Within r2SCAN+U, γ-Fe2SiO4 (Fd-3m) is found to have a density of 4.81 g/cm³ and an energy above competing phases of 17 meV/atom. Experimentally, it has a density of 4.848 g/cm³ (γ, 298 K).

Within vdW-DF3-opt2, Ge2Sb2Te2Se3 (P3m1, no. 156) is found to have a density of 6.01 g/cm³ and an energy above competing phases of 30 meV/atom.

Within r2SCAN+U, Fe4Mo3O14 (P42/mnm, no. 136) is found to have a density of 5.24 g/cm³ and an energy above competing phases of 44 meV/atom.

Cu3HfO5 (C2) was studied in r²SCAN, where its density equals 7.53 g/cm³, its energy above competing phases equals 78 meV/atom and its cohesive energy equals 5.29 eV/atom.

Within r²SCAN, TiN (P63/mmc, no. 194) is found to have a density of 4.62 g/cm³, a cohesive energy of 6.57 eV/atom and a states at Fermi level of 0.478 per eV per atom. Measurements on TiN (Fm-3m) find a density of 5.43 g/cm³ (theoretical (fully dense) value) and a cohesive energy of 305 kcal/mol, or 6.61 eV per atom.

Ga5As4P (I-4, no. 82) was studied in r2SCAN+rVV10, where its density equals 5.13 g/cm³, its energy above competing phases equals 2 meV/atom and its cohesive energy equals 3.55 eV/atom.

Within r²SCAN, Sr2Y2O5 (P21/m) is found to have a density of 5.21 g/cm³, an energy above competing phases of 60 meV/atom and a cohesive energy of 6.31 eV/atom.

Within r²SCAN, RbSbO3 (Pn-3, no. 201) is found to have a density of 5.48 g/cm³, an energy above competing phases of -47 meV/atom and a cohesive energy of 4.10 eV/atom.

MgVCrCuZnSn (P4/mmm, no. 123) was studied in r²SCAN, where its density equals 6.49 g/cm³, its energy above competing phases equals 170 meV/atom, its cohesive energy equals 3.07 eV/atom and its states at Fermi level equals 0.44 per eV per atom.

Within r²SCAN, Ba2GeSiP4 (P2/c) is found to have a density of 4.07 g/cm³, an energy above competing phases of 27 meV/atom and a cohesive energy of 4.08 eV/atom.

TlPb3Se3I (Pm-3m, no. 221) was studied in r2SCAN+rVV10, where its density equals 7.94 g/cm³, its cohesive energy equals 3.09 eV/atom and its states at Fermi level equals 0.152 per eV per atom.

Within r2SCAN+rVV10, CdAs2 (I4122) is found to have a density of 5.83 g/cm³, an energy above competing phases of -25 meV/atom and a cohesive energy of 2.62 eV/atom. Experimentally, it has a density of 5.8 g/cm³ (directly measured).